Calculated properties

[GGA-PBEsol] low-cristobalite SiO2(101) (single-silanol coverage: 4.9 nm⁻²), band of the O-H stretch of weakly hydrogen-bonded OH bonded to Si (the lower in wavenumber of 2 such; 2 modes per cell) at the reacting site before the step O-H* + HfCp(NMe2)3 → O-Hf(C5H5)(NMe2)2* + HNMe2, 1.6 nm² cell: mean length of the stretching bonds = 0.985 Å
[r2SCAN+rVV10] clean Al(111), band of the Al-Cl stretch of Cl bonded to Al and Mo (mixed with the motion of the slab's own bonds; the lower in wavenumber of 2 such; 2 modes per cell) at the reacting site after the step MoCl4* → MoCl3* + Cl* (earlier: MoCl5 dissociates at its bond to Cl), 1.1 nm² cell (remark: not checked against measurements; the product may have lower forms): infrared intensity (per cell, field normal to the surface) = 4.2 km/mol